Task: estimate the r²SCAN and r²SCAN+rVV10 result for ZnMoTeO6 (space group P21212, orthorhombic) (remark: signs depend on the cell's orientation).
Answer: clamped-ion electro-optic coefficient r52 -1.34 pm/V, clamped-ion electro-optic coefficient r41 -1.29 pm/V and clamped-ion electro-optic coefficient r63 -1.03 pm/V

Task: estimate the r²SCAN+SOC result for electron transport in ordered In0.5Ga0.5S (space group I4/mcm, tetragonal) (remark: The undoped crystal's own electrons and holes change the coefficient by 10 μV/K or more up to 10¹⁹ per cm³ at 300 K, up to 10²⁰ at 600 K and up to 10²⁰ at 900 K, and the second set's often at heavier doping and lower temperature too. Those values hang on the overlap, and on giving electrons and holes the same relaxation time. r2SCAN can close a real gap. HSE06 gives these bands no gap).
Answer: thermoelectric power (TEP) at 300 K with doping of 1e+18 per cubic centimetre -1 μV/K, thermoelectric power (TEP) at 300 K with doping of 1e+19 per cubic centimetre -7 μV/K and thermoelectric power (TEP) at 300 K with doping of 1e+20 per cubic centimetre -31 μV/K

Q: What does r²SCAN+rVV10 give for ZnInGaSe4 (space group I-4, tetragonal) (temperature: 300 K)?
A: The lattice thermal conductivity along the a axis is 6.3 W/(m K), the b-axis lattice thermal conductivity is 6.3 W/(m K) and the κ_lat (c axis) is 6.2 W/(m K).

Task: estimate the HSE06+SOC result for p-type conduction in K2P2S6 (space group Immm, orthorhombic).
Answer: thermoelectric power (TEP) at 900 K with doping of 1e+18 per cubic centimetre 725 μV/K, thermoelectric power (TEP) at 900 K with doping of 1e+19 per cubic centimetre 527 μV/K, thermoelectric power (TEP) at 900 K with doping of 1e+20 per cubic centimetre 329 μV/K and thermoelectric power (TEP) at 900 K with doping of 1e+21 per cubic centimetre 141 μV/K